One impact of a neutral 5 eV Cl atom on (2×1)-reconstructed silicon (100) surface with one bromine atom bonded to each dimer atom (incident along the normal, on a line that passes 0.93 Å from Br 2.1 Å above the top and 0.70 Å from Si at the top, slab at 0 K, depths below the host's highest atom, negative above it) was studied in r2SCAN molecular dynamics (remark: one trajectory, not a mean), where its kinetic energy of the slab (at 75.3 fs) equals 2.63 eV, its kinetic energy of the slab (at 93.8 fs) equals 2.39 eV, its kinetic energy of the slab (at 133.1 fs) equals 1.85 eV, its kinetic energy of the slab (at 174.6 fs) equals 1.32 eV, its kinetic energy of the slab (at 195.1 fs) equals 0.94 eV and its kinetic energy of the slab (at 237 fs) equals 0.91 eV.